## FeGa2Al6 [P-62m], (10-10) slab, 6.1 Å thick film
LDA results
remark: doubtful: it includes the strain energy of another functional's geometry
surface energy: 1.2 J/m2

## MoPt6Ni5 [Immm], (001) slab, 17.1 Å thick film
EAM (force field) results
surface energy: 2.4 J/m2

## CdSn2O2Br2, N dopant on an O site in a sheet, x_N = 16.7%
HSE results
remark: doubtful
electron affinity: 5.3 eV

## TaNbPd12Zn2 [I4/mmm]
HISS results
calculated band gap: 0.0 eV

## BaSbAs [P3m1], (11-20) slab, 12.0 Å thick film
rev-vdW-DF2 results
density of states within about 0.2 eV of the Fermi level: 0.355 states/eV per atom

## SrPd4Bi2 [P4_2/mnm], (100) slab, 12.3 Å thick film
HSE results
work function: 3.4 eV

## TaFeB4 [P6/mmm], (11-20) surface, 9.3 Å film
LDA results
density of states within about 0.2 eV of the Fermi level: 0.547 states/eV per atom

## Sc2ZrO [P6_3/mmc], (10-10) slab, 13.6 Å thick film
r2SCAN+D3(BJ) results
surface energy: 2.0 J/m2

## SrAgZnSi2 [I-4m2], In dopant on a Zn site, 1 of 5 replaced
HSE results
remark: doubtful: it includes the strain energy of another functional's geometry
substitution energy: 0.3 eV

## ScCr2Ga4 [I4/mmm], (101) slab, 7.8 Å thick film
r2SCAN+rVV10 results
density of states within about 0.2 eV of the Fermi level: 0.568 states/eV per atom
spin polarisation near the Fermi level: 6.08 %

## Sr3ScRhO6 [R-3c], Ir dopant on a Rh site, 1 of 4 replaced
PBEsol+DMFT results
largest lasting moment of a d shell in the paramagnet: 0.006 μB
largest instantaneous moment of a d shell: 1.055 μB

## RbNaO [P4/nmm], (100) slab, 6.1 Å thick film
HSE results
ionization energy: 3.0 eV

## CsInBr3 [R-3]
MACE-MPA-0 (machine-learned potential) results
volume: 40 Å³/atom

## HfZr2S3Se3 [R3], sheet, number of layers: 3
r2SCAN+rVV10 results
calculated band gap: 0.9 eV

## Sr2Pt5Ag5 [Pmmm], Cu dopant on an Ag site (12-fold site), 1 of 10 replaced
HISS results
density of states within about 0.4 eV of the Fermi level: 0.253 states/eV per atom

## Co3PtNi3 [P63/m], (0001) surface, 8.2 Å film
r2SCAN+rVV10 results
net magnetic moment: 1.2 μB/atom